Computed values

crystal	space group	method	remark	result
ZrMn2Pt9	P4/mmm	r2SCAN meta-GGA	-	electronic density of states N(E_F) with SO coupling 0.74 per eV per atom; E_coh (SOC) 5.55 eV per atom
Tl6PbBr8	R-3, #148	r2SCAN+rVV10	-	formation energy per atom -0.95 eV per atom
CaAgPdF6	C2/c, #15	r2SCAN meta-GGA	Some of its fitted couplings may be false, so none of these values can be relied on	average spin moment per Pd atom including induced moments 1 μB
YSc2Mg	P4/mmm, #123	r2SCAN meta-GGA	-	mean Y Bader volume 25.2 Å^3; mean Sc Bader volume 24.6 Å^3; mean Mg Bader volume 28.8 Å^3